Calculated properties

compound; case; method; remark; log10 of the site-normalised net rate (s⁻¹) at 150 °C, parallel reactions not considered; log10 of the site-normalised net rate (s⁻¹) at 250 °C, parallel reactions not considered; log10 of the site-normalised net rate (s⁻¹) at 350 °C, parallel reactions not considered
SiOCH, modeled as methylated amorphous SiO2 with 2.8 Si-CH3 and 1.4 OH per nm²; "reaction O-[C4H12NSi]* + CoCp2 → O-Co(C5H5)* + [C4H12NSi]C5H5 (CoCp2 = bis(cyclopentadienyl)cobalt) at a full inhibitor layer of bis(dimethylamino)dimethylsilane (bound by SiMe2(NMe2)2 + H* → SiC4H12N* + C2H7N; 0.7 per nm²), 10 Pa gas pressure, 1.45 nm² cell"; transition-state theory on HSE06-D3(BJ)//r2SCAN+rVV10; "not checked against measurements; from a constrained structure, not a true saddle; its electronic state is in doubt; one patch of a glass that a learned potential made; the final products' energy is unknown; the slab may have a lower form; with estimated vibrations"; -46.8; -37.9; -31.8